Simulation summary

W₃MoS₅Te₃ [Pm, No. 6], Cl-for-S substitution (site 4 of 5), substitution level 1/10 by DFT-PBEsol (remark: doubtful) => total spin moment m_s of the cell 0.000 μB, maximum local spin moment 0.000 μB
Ca₂IrCuN [P4/mmm, No. 123], neutral interstitial B, 30 atoms/cell by r²SCAN+SOC => DOS within ~0.4 eV of E_F 0.316 states/eV per atom
Rh2Pt3 [I4/mmm], (001) surface, 9.7 Å film by vdW-DF2 => electron work function 5.93 eV
HfNiGe [Pnma], (010) surface, 9.6 Å film by hybrid DFT (HSE06) => computed bandgap energy 0.00 eV
Ag₂AlGaSTe₃ [P1, No. 1] by DFT-PBEsol => formation energy per atom -0.33 eV/atom
TiNbNi2Zn2 [P-3m1], (10-10) surface, 14.7 Å film by hybrid DFT (HSE06) => electron work function 4.73 eV
Be₃ZnO₄(1 0 0) surface [I4̄2m, No. 121], 4.0-Å-thick slab by DFT-PBEsol => surface energy 3.07 J/m2
demicheleite-(Br) (BiSBr), Se-for-Br substitution, substitution level 1/8 by r²SCAN+D3(BJ) => total spin moment m_s of the cell 0.999 μB, maximum local spin moment 0.488 μB
MgCd₂Zn₄Te₇ [R3m, No. 160], neutral Mg-on-Zn antisite defect (site 1 of 4), 42-atom supercell, referenced to the pure elements by WC (remark: doubtful: it includes the strain energy of another functional's geometry) => formation enthalpy -0.96 eV
MgRh₄Zn₃ [R3̄m, No. 166] by PET-MAD-S 1.6 (machine-learned potential) => volume 13.6 Å³/atom
HfV₃C₄(112̄0) surface [R3̄m, No. 166], 4.5-Å-thick slab by hybrid DFT (HSE06) => DOS within ~0.2 eV of E_F 0.337 states/eV per atom
ringwoodite (Mg₂SiO₄), Co-for-Si substitution, substitution level 1/8 by PBEsol+U => total spin moment m_s of the cell 5.001 μB, maximum local spin moment 3.196 μB
TiMo₃S₂Se₆ [Cm, No. 8], Bi-for-S substitution (next to 1 Mo and 2 Ti), substitution level 1/4 by SCAN+rVV10 => DOS within ~0.4 eV of E_F 0.293 states/eV per atom
CaIrAl5Ga [P4mm] by SevenNet-0 (machine-learned potential) => shear modulus (VRH average) 20.65 GPa, Hill Young's modulus E_H 57.17 GPa, maximum zone-centre vibrational frequency of the computational cell 349.5 cm-1, ΔE_mix vs. P4/mmm CaIrGa₆ and P4/mmm CaIrAl₆ -63.54 meV per atom, isotropic Poisson ratio (VRH) 0.384, speed of sound (longitudinal, polycrystalline) 4.837 km s⁻¹
NaCN₄H₃O [Pmma, No. 51], nanosheet, number of layers: 2 by r²SCAN+D3(BJ) (remark: doubtful) => directional harmonic mean hole mass ⟨1/m_h*⟩⁻¹ 1.961 m0
Mo₃S₅Se [P3m1, No. 156], neutral Mo-on-S antisite defect (site 3 of 5), 36 atoms/cell by TM => total spin moment m_s of the cell 2 μB, maximum local spin moment 1.734 μB